Task: estimate the r2SCAN+rVV10 result for the point defect S(i)^{0} in ordered WS0.25Te1.75 [Cm] (periodic cell with 24 atoms).
Answer: largest displacement of a host atom 1.656 Å

Q: What does DFT-r2SCAN give for the point defect F(i)^{0} in ordered CdS0.25Se0.75 [Pmm2] (periodic cell with 32 atoms)?
A: The largest displacement of a host atom is 0.257 Å.

Task: estimate the DFT-r2SCAN result for the point defect Na(i)^{0} in NaInSb [P1] (periodic cell with 36 atoms).
Answer: largest displacement of a host atom 2.106 Å

Q: What does r2SCAN+rVV10 give for the point defect Cu(i)^{0} in ordered TaWS0.5Se3.5 [Pm] (periodic cell with 24 atoms)?
A: The largest displacement of a host atom is 0.123 Å.

Q: What does DFT-r2SCAN give for a neutral Cd interstitial in Cd4Al6O12Te [I-43m] (46-atom cell)?
A: The largest displacement of a host atom is 0.502 Å.

Q: What does DFT-r2SCAN give for a neutral C interstitial in Nb3Zn [Pm-3n] (32-atom cell)?
A: The largest displacement of a host atom is 0.519 Å.

Task: estimate the DFT-r2SCAN result for the point defect O(i)^{0} in Sc2PBi [R-3m] (periodic cell with 28 atoms).
Answer: largest displacement of a host atom 0.473 Å

Task: estimate the DFT-r2SCAN result for the point defect Sr(i)^{0} in Ba5Sr2Au2 [P-3m1] (periodic cell with 36 atoms) (remark: doubtful: the cell, or its vacuum, may be too small for this result).
Answer: largest displacement of a host atom 1.920 Å